Relaxed structures from a DFT study of WCl5 adsorbed on fluorinated β-Ga2O3(010), with 2.9 terminal F and 8.7 bridging F per nm²

They can include metastable forms and reference structures, such as a clean host or a free molecule. Learned potentials proposed many of the starting structures, and made any amorphous part.

A slab (Cl5F32Ga48O56W, net moment 1 μB), relaxed in r2SCAN+rVV10 with the first 48 atoms held:
142
Lattice="11.595 0 0 -2.9132 11.8541 0 0 0 31" pbc="T T F"
F 0.421 1.846 5.002
F 6.207 1.847 5.006
F 2.45 10.017 5.001
F 8.243 10.016 5
F 1.438 5.93 5.186
F 7.235 5.929 5.186
F 4.337 5.929 5.371
F 10.134 5.93 5.371
Ga 0.072 5.023 6.224
Ga 5.868 5.022 6.224
Ga 2.802 6.839 6.224
Ga 8.6 6.838 6.224
F 1.545 0.019 6.572
F 7.342 0.02 6.572
Ga 1.179 1.976 6.566
Ga 6.975 1.976 6.567
O 1.456 3.825 6.609
F 4.438 3.794 6.647
O 7.253 3.825 6.608
F 10.237 3.793 6.646
O 1.418 8.035 6.608
O 7.216 8.034 6.609
F -1.565 8.067 6.646
F 4.232 8.066 6.645
Ga 1.692 9.885 6.566
Ga 7.489 9.884 6.566
F 1.327 11.842 6.574
F 7.125 11.844 6.573
O 0.003 5.939 7.832
O 2.871 5.923 7.832
O 5.801 5.938 7.832
O 8.669 5.922 7.832
O 2.711 2.022 7.922
O 8.508 2.022 7.923
Ga 2.882 4.02 7.894
Ga 8.68 4.019 7.893
Ga -0.009 7.841 7.893
Ga 5.79 7.84 7.894
O 0.161 9.838 7.921
O 5.959 9.839 7.92
Ga 4.268 1.071 8.055
Ga 10.066 1.071 8.054
O 0.104 1.823 8.086
O 5.9 1.823 8.087
O 2.77 10.037 8.085
O 8.567 10.038 8.085
Ga -1.396 10.79 8.053
Ga 4.402 10.79 8.053
Ga -0.037 4.845 9.321
Ga 5.766 4.847 9.325
Ga 2.919 7.007 9.323
Ga 8.707 7.005 9.326
O 4.157 3.973 9.371
O 9.949 3.968 9.396
O -1.279 7.881 9.377
O 4.522 7.891 9.376
Ga 7.153 1.87 9.533
O 1.534 3.842 9.469
O 7.345 3.851 9.477
O 1.341 8.002 9.461
O 7.141 8.02 9.473
O 4.257 0.053 9.576
O 10.066 0.086 9.622
Ga 1.324 1.856 9.57
Ga 1.531 9.998 9.551
Ga 7.33 10.022 9.568
O -1.395 11.8 9.586
O 4.417 11.817 9.571
Ga 2.986 4.071 10.891
Ga 8.795 4.08 10.938
O 0.048 5.838 10.876
O 5.872 5.872 10.864
O 2.806 5.979 10.858
O 8.609 5.992 10.879
Ga -0.086 7.764 10.883
Ga 5.7 7.794 10.894
O 5.932 1.984 11.012
O 2.783 2.08 10.975
O 8.588 2.082 11.015
O 0.093 9.774 10.965
O 5.889 9.801 10.983
Ga 4.344 1.073 11.111
O 0.164 1.96 11.103
O 2.724 9.915 11.05
O 8.491 9.932 11.089
Ga -1.478 10.771 11.125
Ga 4.321 10.799 11.11
Ga 10.163 1.061 11.219
O -1.329 7.766 12.348
O 4.235 4.102 12.359
Ga 0.044 4.813 12.409
Ga 5.861 4.866 12.401
Ga 2.824 6.985 12.393
Ga 8.623 7.051 12.381
O 4.45 7.748 12.353
Ga 7.167 1.941 12.462
O 1.623 3.897 12.538
O 9.961 4.155 12.489
O 1.292 7.976 12.47
O 7.053 7.966 12.51
Ga 1.451 9.949 12.521
O 7.275 0.057 12.592
Ga 1.475 1.888 12.566
O 7.413 3.888 12.552
Ga 7.234 9.972 12.589
O -1.407 11.838 12.623
O 1.439 11.847 12.6
O 10.156 0.026 12.771
F 8.811 2.1 13.697
F -0.012 2.059 13.81
O 2.912 2.097 13.831
F 5.72 2.119 13.753
F 0.268 6.04 13.763
O 0.069 9.738 13.848
F 2.997 9.717 13.774
O 5.793 9.748 13.832
F 8.818 9.679 13.767
Ga 3.163 3.947 13.884
F 2.851 5.914 13.877
F 5.902 5.956 13.87
F 8.563 6.027 13.915
Ga -0.237 7.912 13.854
Ga 5.517 7.906 13.877
Ga 8.878 4.114 14.067
Ga 4.274 0.893 14.225
Ga -1.313 10.905 14.227
Ga 4.392 10.946 14.184
Ga 10.231 0.841 14.482
F 2.849 11.852 15.058
F 8.537 0.03 15.191
F -2.729 11.703 15.179
F 0.04 11.839 15.266
F 3.931 4.072 15.445
F -1.027 7.735 15.401
F 4.746 7.767 15.434
Cl -0.971 4.457 15.553
Cl 7.518 3.587 15.785
O 10.034 1.747 16.081
W 9.614 2.938 17.343
Cl 9.027 4.928 18.303
Cl -0.084 2.718 18.546
Cl 8.319 1.628 18.657

A slab (Cl5F32Ga48O56W, net moment 1 μB), relaxed in r2SCAN+rVV10 with the first 48 atoms held:
142
Lattice="11.595 0 0 -2.9132 11.8541 0 0 0 31" pbc="T T F"
F 0.421 1.846 5.002
F 6.207 1.847 5.006
F 2.45 10.017 5.001
F 8.243 10.016 5
F 1.438 5.93 5.186
F 7.235 5.929 5.186
F 4.337 5.929 5.371
F 10.134 5.93 5.371
Ga 0.072 5.023 6.224
Ga 5.868 5.022 6.224
Ga 2.802 6.839 6.224
Ga 8.6 6.838 6.224
F 1.545 0.019 6.572
F 7.342 0.02 6.572
Ga 1.179 1.976 6.566
Ga 6.975 1.976 6.567
O 1.456 3.825 6.609
F 4.438 3.794 6.647
O 7.253 3.825 6.608
F 10.237 3.793 6.646
O 1.418 8.035 6.608
O 7.216 8.034 6.609
F -1.565 8.067 6.646
F 4.232 8.066 6.645
Ga 1.692 9.885 6.566
Ga 7.489 9.884 6.566
F 1.327 11.842 6.574
F 7.125 11.844 6.573
O 0.003 5.939 7.832
O 2.871 5.923 7.832
O 5.801 5.938 7.832
O 8.669 5.922 7.832
O 2.711 2.022 7.922
O 8.508 2.022 7.923
Ga 2.882 4.02 7.894
Ga 8.68 4.019 7.893
Ga -0.009 7.841 7.893
Ga 5.79 7.84 7.894
O 0.161 9.838 7.921
O 5.959 9.839 7.92
Ga 4.268 1.071 8.055
Ga 10.066 1.071 8.054
O 0.104 1.823 8.086
O 5.9 1.823 8.087
O 2.77 10.037 8.085
O 8.567 10.038 8.085
Ga -1.396 10.79 8.053
Ga 4.402 10.79 8.053
Ga 5.758 4.849 9.322
Ga -0.032 4.85 9.324
Ga 2.908 7.016 9.316
Ga 8.704 7.009 9.323
O 4.157 3.962 9.375
O 9.954 3.977 9.38
O -1.284 7.885 9.379
O 4.515 7.891 9.375
O 1.536 3.843 9.471
O 7.336 3.857 9.468
O 1.332 8.009 9.467
O 7.135 8.014 9.469
O 4.262 0.059 9.584
O 10.06 0.062 9.587
Ga 1.34 1.847 9.567
Ga 7.142 1.861 9.555
Ga 1.526 10.001 9.556
Ga 7.34 10.005 9.565
O -1.395 11.788 9.607
O 4.405 11.802 9.585
O 2.815 5.981 10.848
Ga 2.978 4.067 10.891
Ga 8.776 4.089 10.894
O 0.066 5.866 10.871
O 5.863 5.873 10.861
O 8.611 6.004 10.874
Ga -0.116 7.782 10.896
Ga 5.695 7.786 10.89
O 2.783 2.081 10.99
O 8.584 2.095 10.972
O 0.079 9.774 10.979
O 5.883 9.775 10.977
Ga 4.359 1.087 11.117
Ga 10.153 1.088 11.126
O 0.173 1.95 11.087
O 5.96 1.975 11.066
O 2.703 9.893 11.068
O 8.507 9.895 11.085
Ga 4.308 10.772 11.12
Ga -1.488 10.789 11.182
O 4.212 4.129 12.373
O 9.997 4.133 12.393
Ga 0.045 4.857 12.404
Ga 5.849 4.87 12.397
Ga 2.841 6.983 12.378
Ga 8.633 7.024 12.407
O -1.301 7.706 12.423
O 4.462 7.746 12.372
Ga 7.232 1.908 12.537
O 1.604 3.918 12.536
O 7.398 3.907 12.527
O 1.29 7.935 12.497
O 7.059 7.95 12.533
Ga 1.423 9.957 12.541
O 4.329 0.001 12.604
O 7.238 0.01 12.604
O 10.096 0.004 12.61
Ga 1.434 1.891 12.585
Ga 7.218 9.96 12.559
O -1.468 11.843 12.706
O 2.872 2.12 13.839
O 8.653 2.1 13.812
F -0.129 2.177 13.778
F 5.683 2.152 13.804
O -0.024 9.733 13.787
F 2.969 9.717 13.799
F 8.72 9.733 13.794
O 5.78 9.76 13.833
Ga 8.899 3.948 13.893
Ga 3.126 3.964 13.883
F 0.048 5.929 13.924
F 2.764 5.934 13.879
F 5.86 5.937 13.887
F 8.517 5.909 13.864
Ga -0.117 7.885 13.892
Ga 5.543 7.909 13.886
Ga 4.264 0.921 14.207
Ga 10.034 0.917 14.224
Ga 4.4 10.957 14.216
Ga -1.402 10.901 14.349
F 5.811 0.007 15.07
F 11.483 0.075 15.097
F -1.627 7.639 15.245
F 2.996 0.019 15.259
F 8.645 0.014 15.265
F 3.811 4.122 15.481
F 4.879 7.77 15.498
Cl 9.651 4.067 15.9
Cl 0.977 7.942 16.021
F -1.5 10.038 16.067
W -1.244 8.273 17.076
Cl 8.13 8.36 17.397
Cl -1.013 6.334 18.159
Cl -0.34 9.532 18.661

A slab (F32Ga48O56), relaxed in r2SCAN+rVV10 with the first 48 atoms held:
136
Lattice="11.595 0 0 -2.9132 11.8541 0 0 0 27" pbc="T T F"
F 0.421 1.846 5.002
F 6.207 1.847 5.006
F 2.45 10.017 5.001
F 8.243 10.016 5
F 1.438 5.93 5.186
F 7.235 5.929 5.186
F 4.337 5.929 5.371
F 10.134 5.93 5.371
Ga 0.072 5.023 6.224
Ga 5.868 5.022 6.224
Ga 2.802 6.839 6.224
Ga 8.6 6.838 6.224
F 1.545 0.019 6.572
F 7.342 0.02 6.572
Ga 1.179 1.976 6.566
Ga 6.975 1.976 6.567
O 1.456 3.825 6.609
F 4.438 3.794 6.647
O 7.253 3.825 6.608
F 10.237 3.793 6.646
O 1.418 8.035 6.608
O 7.216 8.034 6.609
F -1.565 8.067 6.646
F 4.232 8.066 6.645
Ga 1.692 9.885 6.566
Ga 7.489 9.884 6.566
F 1.327 11.842 6.574
F 7.125 11.844 6.573
O 0.003 5.939 7.832
O 2.871 5.923 7.832
O 5.801 5.938 7.832
O 8.669 5.922 7.832
O 2.711 2.022 7.922
O 8.508 2.022 7.923
Ga 2.882 4.02 7.894
Ga 8.68 4.019 7.893
Ga -0.009 7.841 7.893
Ga 5.79 7.84 7.894
O 0.161 9.838 7.921
O 5.959 9.839 7.92
Ga 4.268 1.071 8.055
Ga 10.066 1.071 8.054
O 0.104 1.823 8.086
O 5.9 1.823 8.087
O 2.77 10.037 8.085
O 8.567 10.038 8.085
Ga -1.396 10.79 8.053
Ga 4.402 10.79 8.053
Ga -0.031 4.849 9.322
Ga 5.771 4.857 9.327
Ga 2.925 7.024 9.316
O 4.161 3.994 9.367
O 9.953 3.974 9.377
Ga 8.709 6.988 9.354
O -1.284 7.878 9.392
O 4.532 7.908 9.382
Ga 1.339 1.858 9.547
Ga 7.168 1.85 9.509
O 1.546 3.857 9.461
O 7.344 3.856 9.46
O 1.331 7.993 9.466
O 7.161 8.031 9.494
O 4.255 0.023 9.563
O 10.061 0.09 9.623
Ga 1.531 9.971 9.559
Ga 7.342 10.03 9.588
O -1.378 11.792 9.587
O 4.401 11.792 9.581
O 5.88 1.999 10.939
O 2.814 2.085 10.939
Ga 3.005 4.108 10.886
Ga 8.78 4.065 10.902
O 0.048 5.844 10.886
O 5.908 5.905 10.852
O 2.829 6.022 10.862
O 8.644 5.982 10.923
Ga -0.113 7.758 10.909
Ga 5.721 7.813 10.902
O 8.563 2.07 10.975
O 0.098 9.743 10.998
O 5.912 9.792 11.016
Ga 4.332 1.034 11.093
O 0.198 1.957 11.061
O 2.713 9.854 11.068
O 8.483 10.004 11.142
Ga 4.312 10.743 11.108
Ga -1.452 10.773 11.133
Ga 10.175 1.101 11.206
O 4.274 4.17 12.343
Ga 7.062 1.931 12.366
O 10.06 3.947 12.361
Ga 0.084 4.774 12.387
Ga 5.909 4.908 12.396
Ga 2.864 6.994 12.416
O -1.338 7.74 12.413
O 4.502 7.747 12.395
O 7.233 0.036 12.537
Ga 1.559 1.899 12.493
O 1.705 3.938 12.464
O 7.446 3.911 12.486
Ga 8.641 6.949 12.495
O 1.553 0 12.612
O 1.297 7.937 12.569
O 7.137 7.979 12.618
Ga 1.48 9.934 12.585
O 1.459 11.839 12.602
Ga 7.282 10.095 12.657
O 10.154 0.195 12.826
F 0.215 2.179 13.744
F 5.648 2.204 13.701
F 8.215 1.993 13.786
O 2.962 2.118 13.793
F 3.053 9.8 13.803
O 5.835 9.82 13.849
Ga 9.056 3.799 13.928
Ga 3.211 3.96 13.862
F 0.078 5.872 13.853
F 2.817 5.917 13.899
F 5.996 5.957 13.886
Ga -0.21 7.892 13.895
Ga 5.606 7.956 13.891
O 0.049 9.748 13.876
F 8.822 9.806 13.872
F 8.751 5.729 13.958
Ga 4.317 0.925 14.206
Ga -1.299 10.995 14.248
Ga 4.516 11.089 14.196
Ga 10.283 1.195 14.509
F 5.887 0.113 15.05
F 0.19 0.095 15.179
O 9.921 2.879 15.198
F 3.01 0.023 15.274
F 8.771 0.125 15.251
F 3.966 4.088 15.43
F -0.946 7.684 15.462
F 4.932 7.775 15.485

A slab (F32Ga48O56), relaxed in r2SCAN+rVV10 with the first 48 atoms held:
136
Lattice="11.595 0 0 -2.9132 11.8541 0 0 0 27" pbc="T T F"
F 0.421 1.846 5.002
F 6.207 1.847 5.006
F 2.45 10.017 5.001
F 8.243 10.016 5
F 1.438 5.93 5.186
F 7.235 5.929 5.186
F 4.337 5.929 5.371
F 10.134 5.93 5.371
Ga 0.072 5.023 6.224
Ga 5.868 5.022 6.224
Ga 2.802 6.839 6.224
Ga 8.6 6.838 6.224
F 1.545 0.019 6.572
F 7.342 0.02 6.572
Ga 1.179 1.976 6.566
Ga 6.975 1.976 6.567
O 1.456 3.825 6.609
F 4.438 3.794 6.647
O 7.253 3.825 6.608
F 10.237 3.793 6.646
O 1.418 8.035 6.608
O 7.216 8.034 6.609
F -1.565 8.067 6.646
F 4.232 8.066 6.645
Ga 1.692 9.885 6.566
Ga 7.489 9.884 6.566
F 1.327 11.842 6.574
F 7.125 11.844 6.573
O 0.003 5.939 7.832
O 2.871 5.923 7.832
O 5.801 5.938 7.832
O 8.669 5.922 7.832
O 2.711 2.022 7.922
O 8.508 2.022 7.923
Ga 2.882 4.02 7.894
Ga 8.68 4.019 7.893
Ga -0.009 7.841 7.893
Ga 5.79 7.84 7.894
O 0.161 9.838 7.921
O 5.959 9.839 7.92
Ga 4.268 1.071 8.055
Ga 10.066 1.071 8.054
O 0.104 1.823 8.086
O 5.9 1.823 8.087
O 2.77 10.037 8.085
O 8.567 10.038 8.085
Ga -1.396 10.79 8.053
Ga 4.402 10.79 8.053
O 9.969 3.96 9.349
Ga -0.017 4.843 9.305
Ga 5.748 4.846 9.313
Ga 2.911 7.013 9.323
Ga 8.708 7.018 9.327
O 4.156 3.956 9.372
O -1.279 7.886 9.384
O 4.516 7.897 9.373
O 1.536 3.829 9.466
O 7.335 3.852 9.453
O 1.338 8.013 9.47
O 7.143 8.026 9.477
O 4.27 0.051 9.577
O 10.047 0.071 9.591
Ga 1.348 1.824 9.573
Ga 7.134 1.849 9.553
Ga 1.531 9.998 9.567
Ga 7.348 10.016 9.578
O -1.393 11.768 9.626
O 4.409 11.801 9.589
Ga 8.775 4.091 10.809
O 0.063 5.865 10.838
O 5.875 5.893 10.83
O 2.821 5.971 10.85
Ga 2.971 4.046 10.892
O 8.608 6.002 10.889
Ga -0.1 7.784 10.905
Ga 5.691 7.807 10.89
O 2.788 2.055 10.981
O 8.579 2.105 11.016
O 0.083 9.774 11.002
O 5.884 9.78 10.999
Ga 4.355 1.069 11.118
Ga 10.159 1.088 11.135
O 0.192 1.914 11.099
O 5.953 1.97 11.052
O 2.715 9.894 11.081
O 8.492 9.945 11.107
Ga 4.314 10.787 11.138
Ga -1.479 10.801 11.243
O 4.231 4.109 12.349
O 10.031 4.114 12.291
Ga 0.101 4.83 12.347
O 7.361 3.927 12.448
Ga 5.813 4.927 12.373
Ga 2.829 6.97 12.391
Ga 8.63 7.032 12.424
O -1.322 7.715 12.408
O 4.475 7.691 12.379
Ga 7.189 1.919 12.536
O 1.646 3.889 12.486
O 1.272 7.903 12.508
O 4.361 0.001 12.609
O 7.268 0.046 12.621
Ga 1.438 1.856 12.624
O 7.067 7.938 12.558
Ga 1.436 9.944 12.566
Ga 7.239 10.004 12.609
O 10.046 0.068 12.651
O -1.453 11.81 12.807
Ga 8.827 4.009 13.643
F -0.145 2.272 13.745
O 2.887 2.122 13.842
F 5.714 2.169 13.796
O 0.078 9.709 13.849
F 3.005 9.701 13.783
F 8.716 9.747 13.771
O 5.778 9.765 13.836
Ga 3.167 3.95 13.877
F 0.099 5.836 13.854
F 2.788 5.894 13.88
F 5.977 5.929 13.886
Ga -0.205 7.887 13.915
Ga 5.546 7.919 13.895
O 8.641 2.273 14.029
F 8.684 5.824 13.976
Ga 4.286 0.919 14.221
Ga 4.393 10.954 14.232
Ga 10.006 0.981 14.271
Ga -1.318 10.836 14.498
F 5.836 0.014 15.059
F 8.562 0.075 15.24
F 11.32 0.245 15.214
F 3.121 0.042 15.311
F 4.011 4.103 15.398
F -0.93 7.495 15.44
F 4.806 7.719 15.455
F -1.647 10.228 16.087
